At the DFT (r2SCAN) level, Rb3SbTe4 in I-43m shows an E$_{form}$ of -0.83 eV per atom.
According to DFT (r2SCAN), O$_5$Tl$_4$V in P3 (NM calculation) has a theoretical minimum direct band gap of 2.06 eV.